First-principles data

1. Si-alloyed polar Pca2₁ HfO₂ with Si on 6.25% of cation sites, (001) film at +1% biaxial strain, one quasi-random Hf30Si2O64 cell, single domain, axis 1 the long one and 3 along the polarization as counted from fluorite: LDA (remark: not checked against measurements) elastic constant C44 83 GPa, elastic constant C55 57 GPa, elastic constant C66 90 GPa
2. Ni lattice-matched in-plane to an Nb(110) substrate: rev-vdW-DF2 (remark: the same calculation in r2SCAN+rVV10 missed its lab check on wetting; the program warned about an electronic state) binding energy per atom of the first monolayer against free atoms (positive if bound) 5.04 eV
3. gas-phase dissociative ionization e⁻ + TiF4(SMe2) → TiF4 + Me2S⁺ + 2 e⁻: PBE0-D3(BJ)//ωB97X-D3(BJ) (remark: not checked against measurements) thermochemical threshold energy at 0 K 8.98 eV
4. zinc-blende InP in F-43m, No. 216, Sb_In, charge +2, atom: In with 4 P at 2.54 to 2.63 Å, 4.2 Å from the defect: r²SCAN Bader charge of In (ground state) 0.82 e, change in the Bader charge of In (from the perfect crystal) 0.00 e
5. the gas-phase dissociative ionization e⁻ + CFI2 → CFI⁺ + I + 2 e⁻: PBE0-D3(BJ)//ωB97X-D3(BJ) (remark: not checked against measurements) thermochemical threshold energy at 0 K 10.83 eV
6. pair of neutral Cs and W atoms in vacuum, lowest electronic state found, relative to the separate atoms: scalar-relativistic LDA (remark: not checked against measurements; lacks spin-orbit coupling, which matters here) interaction energy (2 Å apart) 3.861 eV, interaction energy (2.2 Å apart) 0.892 eV, interaction energy (2.4 Å apart) -0.507 eV, interaction energy (2.6 Å apart) -1.205 eV, interaction energy (2.8 Å apart) -1.585 eV
7. gas-phase ion-pair formation e⁻ + GaH2(NMe2) → GaH(NMe2)⁺ + H⁻ + e⁻: CCSD(T)//ωB97X-D3(BJ) (remark: not checked against measurements) thermochemical threshold energy at 0 K 9.36 eV
8. a-Si:H supercell of composition H₁₂Si₁₀₈ (hydrogen atomic fraction 10%), one Ne atom: transition-state theory on r2SCAN on r2SCAN+rVV10 geometries (remark: not checked against measurements; a learned potential made the glass; uncertain by an order of magnitude or more; a real film may be far more permeable; in some cells the top is approximate, as no saddle converged) log10 of the permeability in mol/(m s Pa) (dilute gas, 25 °C, median over 5 cells) -52.0, log10 of the permeability in mol/(m s Pa) (dilute gas, 200 °C, median over 5 cells) -38.0, log10 of the permeability in mol/(m s Pa) (dilute gas, 400 °C, median over 5 cells) -30.9
9. the reaction Al(CH3)2(Cp)* → Al(CH3)(Cp)* + CH3* on Al/Sc-terminated Al3Sc(111): optB88-vdW//rev-vdW-DF2 (remark: the same calculation in rev-vdW-DF2 missed its lab check) activation barrier from the adsorbed reactant 0.46 eV, energy of the transition state relative to the gas-phase reactant -0.95 eV
10. H-containing amorphous SiBCN (8 at.% H, simulated as Si₂₈B₂₄N₅₄C₈H₁₀), one CH4 molecule, at one cell's bottleneck, in a ring of 4 Si, 3 B and 7 N atoms, centred 1.54 Å from the nearest atom of the undisturbed glass, closest contact H to B 1.56 Å: transition-state theory on r2SCAN+rVV10 (remark: not checked against measurements; the glass is a bond-switching model; may hold only below about 10^5 Pa; for the intact gas, which may also react with the glass; uncertain by an order of magnitude or more; a real film may be far more permeable) log10 of the permeability in mol/(m s Pa) (that cell's, dilute gas, 25 °C) -101.0
11. As dangling bond (backed by two Ga and one As) near the interface of Al2O3 on As-terminated GaAs(001), 1.6 Å into the GaAs from interface 2, the lower As-terminated (001) face of GaAs against Al2O3, total charge 0, reaction: As-H → bare As + H in a nearby bond: HISS (remark: one path at one site in one model; the bonds that change differ from those named; not checked against measurements) reaction energy (final less initial state) -0.49 eV
12. pristine TiN(100), surface Ti atom (bonded to 5 N, and to 2 C of the adsorbate; 0.1 Å below the adsorbate-free surface's top heavy atom) beside intact adsorbed thiophene, coverage 0.86 per nm²: RPBE ΔSCF on r2SCAN+rVV10 geometries (remark: its lab check passed, but had no case like this; its calibration, in a metal, may not carry over) core-level Ti 2p3/2 binding energy (from the Fermi level, calibrated to one measured line) 454.87 eV